[r2SCAN meta-GGA] Sr₄Ca₃Zn₂ [#12]: μ_0M_s = 0.018 T, spin polarisation at the Fermi level = -18 %
[r2SCAN meta-GGA] PdAu₂Sn₄ [#166]: plasma frequency ωp = 6.17 eV, root-mean-square Fermi velocity = 8.66 ×10⁵ m/s, ρλ = 12.4 ×10⁻¹⁶ Ω m², lowest free-carrier plasma energy = 5.56 eV, maximum plasma energy ħω_p = 6.46 eV, electrical resistivity times electron mean free path (ρ·λ) for transport along the best axis = 11.3 ×10⁻¹⁶ Ω m²